First-principles data

Compound & System & Method & Remark & Result \\
\hline
wurtzite CdSe (P63mc) with In on 2.78% of the Cd sites (4.9×10²⁰ cm⁻³) & periodic array of neutral dopants, at the undoped r2SCAN+rVV10 lattice, no spin-orbit coupling & r²SCAN & not checked against measurements & Fermi level above the conduction band edge 1.046 eV \\
fluorine-doped rutile GeO$_2$ (P42/mnm), 1.04% O-site substitution, 7.5×10²⁰ cm⁻³ & neutral dopants in a periodic supercell, undoped r2SCAN lattice parameters, without SOC & LAK on r²SCAN geometries & not checked against measurements & Fermi level above the conduction band edge (undoped host with as many electrons in jellium) 0.874 eV \\
In$_2$O$_3$ (Ia-3) doped with antimony to 4.8×10²⁰ cm⁻³ (1.56% of the indium sites) & r2SCAN cell dimensions of the dopant-free crystal, periodic neutral dopants on 6-coordinate sites with O ligands, spin-orbit effects excluded & LAK on r²SCAN geometries & not checked against measurements & Fermi level above the conduction band edge (undoped host with as many electrons in rigid bands) 1.172 eV; density of states at the Fermi level (undoped host with as many electrons in rigid bands) 1.6e+21 per eV per cm³ \\
SnO$_2$ (P42/mnm) doped on the O site at an atomic ratio I/(I+O) of 2.08% (1.1×10²¹ cm⁻³) & periodic array of neutral dopants, undoped r2SCAN lattice, site symmetry m, no SOC & LAK on r²SCAN geometries & not checked against measurements; another form is close in energy, and other methods may prefer it & Fermi level above the conduction band edge (undoped host with as many electrons in jellium) 1.253 eV \\
α-Ga2O3 (R-3c) with Ce on 6.25% of the Ga sites (2.6×10²¹ cm⁻³) & periodic array of neutral dopants, at the undoped r2SCAN lattice, no spin-orbit coupling & TASK on r²SCAN geometries & not checked against measurements; dopant states pin the Fermi level, so the carrier count is an estimate & Fermi level above the conduction band edge (undoped host with as many electrons in rigid bands) 0.273 eV; density of states at the Fermi level (undoped host with as many electrons in rigid bands) 6e+20 per eV per cm³ \\
Si-doped cubic BN (F-43m) with 1.56% of the B sites substituted (1.3×10²¹ cm⁻³) & neutral dopants in a periodic supercell, undoped r2SCAN lattice parameters, without SOC & LAK on r²SCAN geometries & not checked against measurements & Fermi level above the conduction band edge 0.457 eV \\
GaP (F-43m) with Se replacing 1.56% of the P atoms (3.9×10²⁰ cm⁻³) & neutral dopants in a periodic supercell, undoped r2SCAN lattice parameters, without SOC & r²SCAN & not checked against measurements; the sampled k-points may miss some valleys & Fermi level above the conduction band edge 0.135 eV \\
silicon-doped Ga$_2$O$_3$ in the α (R-3c) phase (Si on 3.12% of Ga sites, 1.3×10²¹ Si atoms per cm³) & neutral dopants in a periodic supercell, undoped r2SCAN lattice parameters, without SOC & LAK on r²SCAN geometries & not checked against measurements & Fermi level above the conduction band edge 1.251 eV \\